First-principles data

formula	system	method	remark	Ni 2p3/2 relative binding energy (substrate line set to zero) [eV]	initial-state contribution to the Ni 2p3/2 core-level shift relative to the substrate peak [eV]	final-state contribution to the Ni 2p3/2 core-level shift relative to the substrate peak [eV]
bare Pnma-NiSi(010) (shortest cell edge along b)	surface Ni atom (bonded to 5 Si, and to Al of the adsorbate; 0.2 Å below the adsorbate-free surface's top heavy atom) beside intact adsorbed AlMe2(OiPr), coverage 0.44 per nm²	r2SCAN ΔSCF on r2SCAN+rVV10 geometries	its lab check passed, but had no case like this; the thin slab distorts; the surface is metastable, as it has a lower form; at best metastable, as a reacted form is lower	-0.26	-0.34	0.08